formula, space group, system, method, result
Nb3W2Mo, P3m1, +0.8% uniaxial strain along [11-20], PBE, lattice constant a 4.569 Å; lattice constant c 5.591 Å; density 12.13 g/cm³; mean distance to the nearest neighbour 2.778 Å; shortest distance from W to its first shell of neighbours 2.774 Å; longest distance from W to its first shell of neighbours 2.817 Å
Na2TaNbO6, R3, +3% biaxial strain in the (0001) plane, PBE, lattice constant a 5.710 Å; lattice constant c 13.61 Å; density 5.392 g/cm³; mean distance to the nearest neighbour 2.058 Å; shortest distance from Ta to its first shell of neighbours 1.920 Å; longest distance from Ta to its first shell of neighbours 2.121 Å